Calculated properties

Formula, Symmetry, Case, expt., Theory, Result
LiSi, I41/a, -, density = 1.852 g/cm³, r2SCAN, ρ 1.87 g cm⁻³; energy above the convex hull of competing phases -8 meV/atom; cohesive energy (E_coh) 3.33 eV per atom; DOS(E_F) 0.01 per eV per atom
TlTaBr8, P-1, -, -, r2SCAN+rVV10, ρ 5.50 g cm⁻³; energy above the convex hull of competing phases 34 meV/atom; cohesive energy (E_coh) 3.08 eV per atom
CaBeI4, I41/a, -, -, r2SCAN+rVV10, calculated band gap 3.37 eV
Bi2Se3, C2/m, -, Bi2Se3 (R-3m): electronic permittivity = 29 (in the basal plane), r2SCAN, high-frequency relative permittivity 17.34
CsClF2, Pnma, -, -, HSE06, ε(0) 7.7
Tl2GeI4, P21212, -, -, r2SCAN, atomic volume 42.2 Å^3/atom
SrSn4Ta4O15, P-3m1, -, -, r2SCAN, atomic volume 15.3 Å^3/atom
BaIr2As2, I4/mmm, -, -, r2SCAN, atomic volume 21.5 Å^3/atom
AgReO2F4, P-421m, -, -, HSE06, calculated band gap 3.39 eV
LiMg3CoO5, R3m, -, -, r2SCAN+rVV10, net spin moment 0.00 μ_B/atom
BaAl2Te4, P4/nbm, -, -, DD-r2SCANH with spin-orbit coupling, calculated band gap 2.47 eV
Ca2(CN2)F2, C2/m, -, -, HSE06, E_form -2.20 eV per atom
GaSn2Br5, P21/c, -, -, r2SCAN+rVV10 with independent particles and HSE06's gap, IPA optical dielectric constant 5.37; theoretical maximum solar cell efficiency for a film 500 nm thick 4.3 %; optical absorption coefficient α at 589 nm 0.00 per μm
IrSbS, P21/c, temperature: 300, -, "Boltzmann equation in PET-MAD, on a structure that the potential relaxed and DFT didn't", "wave-like tunneling fraction of κ_L at 300 K from the Boltzmann transport equation with a machine learning potential 0.0 %; MLIP-BTE ratio of four-phonon to total scattering for heat-conducting modes at T = 300 K 3 %; MFP below which phonons contribute 50% of κ_lat at 300 K (ML potential, BTE) 147.0 nm"
SrMgSi, Pnma, -, -, r2SCAN, atomic volume 25.4 Å^3/atom
Li3(NH2)2Br, Immm, -, -, r2SCAN, calculated band gap 3.58 eV
melilite-type Eu2MgSi2O7, -, -, -, r2SCAN, "direction-averaged CLTE at 300 K (full QHA with r2SCAN) 9.5 10⁻⁶/K; proportion of the positive part of the thermal expansion coefficient α at 300 K cancelled by phonons with Grüneisen parameter γ < 0, from the r2SCAN functional 0.0 %"
ScNiP, F-43m, -, -, r2SCAN, high-frequency relative permittivity 15.17
Ca3PN, Pnma, -, -, r2SCAN+rVV10 with independent particles and HSE06's gap, IPA optical dielectric constant 6.37; variation of the optical absorption onset with polarisation 0.10 eV; optical absorption coefficient α at 589 nm 0.25 per μm
AgSb2S3Cl, P21/m, -, -, r2SCAN+rVV10, atomic volume 23.7 Å^3/atom
K2NiF4-type Ba2SnO4, -, -, -, "a calculation of effective masses (r2SCAN on HSE06's structure, without spin-orbit coupling)", "average effective mass of holes 2.19 m₀; DOS effective mass of electrons m_de 0.40 m₀; lightest principal electron mass 0.40 m₀; largest principal value of the conduction-band effective mass tensor 0.42 m₀; energy of the next band above the CBM at the same k-point, relative to the CBM 1.29 eV; hole DOS mass 5.69 m₀"
ordered Ba0.5Sr0.5Al4, P4/mmm, -, -, r2SCAN, "fraction of incident solar radiation absorbed by a flat surface 40 %; plasmonic figure of merit −ε′/ε″ at 633 nm 0.00; R(633 nm) 60 %; T_vis (daylight, 10 nm thick film) 13 %; reflectivity difference ΔR between polarisations at λ = 633 nm 1 points"
LiCuSb, P4/nmm, -, -, "r2SCAN, for the best-conducting or the mean polarisation", lowest plasmon energy (best-conducting or mean polarization) 2.39 eV
BaPbW2O8, I-4, -, -, r2SCAN, ρ 7.30 g cm⁻³; energy above the convex hull of competing phases 6 meV/atom; cohesive energy (E_coh) 6.10 eV per atom
Ba2SrI6, Immm, -, -, r2SCAN+rVV10, ρ 4.58 g cm⁻³; energy above the convex hull of competing phases 45 meV/atom; cohesive energy (E_coh) 3.68 eV per atom
NaInTe2, Pna21, -, -, r2SCAN+rVV10, calculated minimum direct energy gap 1.83 eV
Rb2HgTe2, Cmc21, -, -, G₀W₀@r2SCAN, smallest vertical quasi-particle gap at the G₀W₀ level with an r²SCAN reference 1.39 eV; r2SCAN-based G0W0 direct–fundamental gap difference 0.00 eV
Ca4Ga3Te, Cmcm, -, -, PBE, ρ 3.64 g cm⁻³; energy above the convex hull of competing phases 30 meV/atom; cohesive energy (E_coh) 2.98 eV per atom; DOS(E_F) 0.50 per eV per atom
RbLiHfTe3, Pnma, -, -, r2SCAN, ρ 5.42 g cm⁻³; energy above the convex hull of competing phases -9 meV/atom; cohesive energy (E_coh) 3.74 eV per atom
CaNbVO6, Cm, -, -, r2SCAN+rVV10, net spin moment 0.00 μ_B/atom
LiNiF6, R-3, -, -, r2SCAN+U, highest magnetic moment on any atom 0.14 μB; magnetization 0.14 T; magnitude of the spin polarisation of the Fermi-level density of states 100 %; energy gain of the FM state over the most stable alternative spin configuration 113 meV per magnetic atom
PbLa2S4, I-42d, -, -, r2SCAN, m_e* 0.68 m₀